[hybrid DFT (HSE06)] 4H-SiC (P63mc), Be on Si's site next to Ti on Si's site, 4H polytype, charge 0, spin 1, on the hexagonal site of Si and the quasi-cubic site of Si, about Cs symmetry, nucleus: Si with 4 C at 1.87 to 1.90 Å, 1.87 Å from the atom with the most spin, mean of 2 alike: net spin on the atom (in its Voronoi cell) = 0.008 electrons, net s spin on the atom (in its PAW sphere) = -0.003 electrons, net d spin on the atom (in its PAW sphere) = 0.009 electrons
[r2SCAN on HSE06 geometries] InP, Si_{P}, charge 0, spin 1/2, about Cs symmetry, nucleus: In with 3 P at 2.55 to 2.59 Å and 1 Si at 2.56 Å, 2.56 Å from the atom with the most spin, mean of 2 alike (remark: sensitive to the k-mesh): net spin on the atom (in its Voronoi cell) = 0.011 electrons
[DD-PBE0 on HSE06 geometries] GaAs, Na_{Ga}, charge -1, spin 1/2, about C3v symmetry, nucleus: Ga with 4 As at 2.44 to 2.46 Å, 2.44 Å from the atom with the most spin, mean of 3 alike: net spin on the atom (in its Voronoi cell) = 0.003 electrons
[hybrid DFT (HSE06)] ordered Hf0.5Zr0.5O2 (Pc), W_{Hf}–La_{Zr}, polar orthorhombic phase, Hf and Zr in alternate (001) planes, charge -3, spin 1, about C1 symmetry, nucleus: W with 6 O at 2.07 to 2.29 Å and 1 Zr at 2.85 Å, part of the defect and with the most spin: net spin on the atom (in its Voronoi cell) = 1.541 electrons, net s spin on the atom (in its PAW sphere) = 0.085 electrons, net p spin on the atom (in its PAW sphere) = 0.004 electrons, net d spin on the atom (in its PAW sphere) = 1.411 electrons, net f spin on the atom (in its PAW sphere) = 0.001 electrons
[PBEsol on HSE06 geometries] monoclinic ZrO2 (P21/c), Mn on Zr's site, charge -2, spin 5/2, about C1 symmetry, nucleus: Zr with 7 O at 1.97 to 2.33 Å, 3.85 Å from the atom with the most spin: net spin on the atom (in its Voronoi cell) = 0.018 electrons
[hybrid DFT (HSE06)] GaP, Si_{Ga}–O_{P}, charge +1, spin 1/2, about Cs symmetry, nucleus: Ga with 4 P at 2.36 to 2.38 Å, 3.8 Å from the atom with the most spin, mean of 2 alike (remark: this charge is never the stable one): net spin on the atom (in its Voronoi cell) = 0.013 electrons, net s spin on the atom (in its PAW sphere) = 0.003 electrons, net p spin on the atom (in its PAW sphere) = 0.005 electrons, net d spin on the atom (in its PAW sphere) = 0.003 electrons
[hybrid DFT (HSE06)] A-type La2O3, Zr_{La}–F_{O}, charge +1, spin 1/2, on the O site with 6 La at a mean 2.73 Å, about C1 symmetry, nucleus: La with 7 O at 2.31 to 2.80 Å, 3.73 Å from the atom with the most spin: net spin on the atom (in its Voronoi cell) = 0.008 electrons, net s spin on the atom (in its PAW sphere) = 0.001 electrons, net d spin on the atom (in its PAW sphere) = 0.004 electrons, net f spin on the atom (in its PAW sphere) = 0.002 electrons
[hybrid DFT (HSE06)] monoclinic HfO2 (P21/c), Ca on Hf's site next to Zr on Hf's site, charge -1, spin 1/2, about C1 symmetry, nucleus: Hf with 7 O at 1.97 to 2.27 Å, 2.12 Å from the atom with the most spin (remark: this charge is never the stable one): net spin on the atom (in its Voronoi cell) = -0.012 electrons, net s spin on the atom (in its PAW sphere) = -0.001 electrons, net d spin on the atom (in its PAW sphere) = -0.012 electrons
[PBEsol on HSE06 geometries] zinc-blende Si0.5Ge0.5, Zn_{i}, an ordered alloy, charge +1, spin 1/2, about Td symmetry, nucleus: Ge with 4 Si at 2.40 Å, 4.81 Å from the atom with the most spin, mean of 4 alike (remark: another electronic state than HSE06's; not a gapped ground state in this method): net spin on the atom (in its Voronoi cell) = 0.004 electrons
[r2SCAN on HSE06 geometries] HfSiO4 (I41/amd), N_{O}–F_{O}, charge +1, spin 1/2, about Cs symmetry, nucleus: Si with 3 O at 1.62 to 1.63 Å and 1 N at 1.74 Å, 1.74 Å from the atom with the most spin: net spin on the atom (in its Voronoi cell) = 0.010 electrons
[DD-PBE0 on HSE06 geometries] monoclinic Ga2O3, Ti_{Ga}–Li_{Ga}, charge +2, spin 3/2, on the Ga site with 4 O at a mean 1.84 Å and the Ga site with 6 O at a mean 2.00 Å, about Cs symmetry, nucleus: Ti with 6 O at 1.88 to 2.13 Å, part of the defect, 3.65 Å from the atom with the most spin (remark: the ground state is unsure): net spin on the atom (in its Voronoi cell) = -0.001 electrons
[r2SCAN on HSE06 geometries] rutile TiO2 (P42/mnm), Co_{Ti}, charge -1, spin 2, about D2h symmetry, nucleus: Co with 6 O at 1.97 to 2.01 Å, part of the defect and with the most spin (remark: the ground state is unsure): net spin on the atom (in its Voronoi cell) = 3.053 electrons
[r2SCAN on HSE06 geometries] diamond (C), Mo_{C}, charge 0, spin 1, about Td symmetry, nucleus: C with 4 C at 1.54 to 1.56 Å, 2.96 Å from the atom with the most spin, mean of 12 alike: net spin on the atom (in its Voronoi cell) = 0.002 electrons
[PBEsol on HSE06 geometries] Si, Cr_{i}–Ga_{Si}, charge 0, spin 5/2, about C3v symmetry, nucleus: Cr with 9 Si at 2.50 to 2.76 Å and 1 Ga at 2.51 Å, part of the defect and with the most spin: net spin on the atom (in its Voronoi cell) = 3.260 electrons
[hybrid DFT (HSE06)] Ge, Cr_{Ge}, at the measured lattice, charge 0, spin 1, about Td symmetry, nucleus: Ge with 3 Ge at 2.45 Å and 1 Cr at 2.48 Å, 2.48 Å from the atom with the most spin, mean of 4 alike (remark: may be spin-contaminated): net spin on the atom (in its Voronoi cell) = -0.188 electrons, net s spin on the atom (in its PAW sphere) = -0.025 electrons, net p spin on the atom (in its PAW sphere) = -0.121 electrons, net d spin on the atom (in its PAW sphere) = 0.007 electrons
[PBEsol on HSE06 geometries] corundum (Al2O3), V_{O}–Hf_{Al}, charge -2, spin 1/2, about C1 symmetry, nucleus: Al with 6 O at 1.79 to 2.00 Å, 3.0 Å from the atom with the most spin: net spin on the atom (in its Voronoi cell) = 0.005 electrons